Simulation summary

PET-OMAD-S (machine-learned potential) run on Ir2Cu3Al3 (space group P3m1), +1.5% biaxial strain in the (0001) plane, other dimensions held finished: strain-induced change in total energy = 7.162 meV/atom, average in-plane normal stress (+ tensile, − compressive) = 5.275 GPa
HISS run on tetragonal Ca2Ir4InGe3 (space group P-4m2, No. 115), uniaxially strained by -1.2% along [001] finished: V/N = 18 Å3/atom
r²SCAN run on orthorhombic Ca2Ir2Pb (space group Immm, No. 71), with the lattice vectors of Ca2Ir2Al finished: density of states N(E) averaged over approximately EF ± 0.2 eV = 0.407 states/eV per atom
GGA-PBEsol run on monoclinic Fr3YLu2S6 (space group C2/m, No. 12), P = 4 GPa finished: V/N = 26 Å3/atom